DFT results

r2SCAN predicts that Al_Ga in CrIrGa2 (Fm-3m) (on 1 of 16 sublattice sites) has an energy of substitution of -0.66 eV.
WC gives MgZnSiO4 (P2/m) a theoretical bandgap energy of 3.52 eV.
HSE06 gives the Ta3W2Mo(010) surface (Cmmm) (6.8 Å thin film) (remark: doubtful: it includes the strain energy of another functional's geometry) a surface energy σ of 3.21 J/m2.
r2SCAN gives Sn_Ge (5-fold site) in URh2Ge2 (Cmme) (on 1 of 12 sublattice sites) (remark: not the ground state; doubtful: it includes the strain energy of another functional's geometry) an energy of substitution of 0.17 eV.
r2SCAN gives In_Zn in La5Zn2Sn (I4/mcm) (on 1 of 8 sublattice sites) a cell length a of 8.645 Å, a cell parameter along the c axis of 13.31 Å, a mean dopant-site bond length (CN = 9) of 3.334 Å and a relative change in mean atomic volume of 0.937 %.
HSE06 gives the Cd3S2Te(11-20) surface (P3m1) (8.5 Å thin film) an electron affinity χ of 3.87 eV.
r2SCAN gives Te_Sb^× in a sheet of MnSbTe (simulation box of 36 atoms) a N(E) within ~0.4 eV of EF of 0.428 states/eV per atom, a spin polarization near the Fermi level of 17.26 %, a net spin magnetization integrated over the cell of 35.71 μB and a highest spin moment of any atom of 3.518 μB.
r2SCAN predicts that Pt substituting for Co (next to 4 Co, 4 Ru and 4 Ta) in Ta2Ru3Co3 (P-4m2) (1 in 12) has an energy of substitution of -1.22 eV.
r2SCAN gives V_Ti^× in Ti2WCu (P4/mmm) (simulation box of 32 atoms) a maximum host-atom displacement Δr_max of 0.071 Å.
optB86b-vdW gives Bi_Te in SnTeS4 (Pmn21) (on 1 of 4 sublattice sites) (remark: doubtful: it includes the strain energy of another functional's geometry) an energy of substitution of -0.38 eV.
HSE06 predicts that the BaCaZnBi2(100) surface (Cmc21) (9.5 Å thin film) has an ionization potential (IP) of 3.74 eV.
SOGGA gives Sr2MgSb2 (Cmc21) a direction-averaged hole mass mh (harmonic mean) of 0.269 m0.